Calculated properties

B2Mg3N4 (space group Ccce), lithium at the magnesium position
functional: r2SCAN, against HSE06's band edges
energy of the defect's acceptor level (E_VBM = 0): 1.45 eV
distance of the deepest charge transition level from the closer band edge: 1.45 eV

Cu3S2Se2Ta (space group Pmn21), hafnium at the tantalum position
functional: a hydrogen-like model (on r2SCAN's band mass)
remark: a hydrogen-like estimate
distance of the deepest charge transition level from the closer band edge: 0.05 eV
acceptor transition level of the dopant relative to the valence-band maximum: 0.05 eV

TiTa3S6 (space group Pmma)
functional: r2SCAN+rVV10
density ρ: 7.32 g/cm3
decomposition energy (negative if stable): 24 meV atom⁻¹
E_coh: 6.25 eV per atom
density of states at the Fermi energy: 0.28 per eV per atom

N32NiSi14Tc (space group P-1)
functional: r2SCAN
heat of formation: -0.47 eV per atom

AgRh3Sn2 (space group P-3m1)
functional: r2SCAN
heat of formation: -0.34 eV per atom

La2O7ThTi (space group Cmcm)
functional: HSE06
computed band gap Eg: 4.47 eV

Sr2Ni2Zn (space group P-3m1)
functional: r2SCAN+rVV10
computed band gap Eg: 0.00 eV

(SF6)(F2) (space group C2/m), (10-1) surface
functional: r2SCAN+rVV10
E_surf: 0.10 J/m2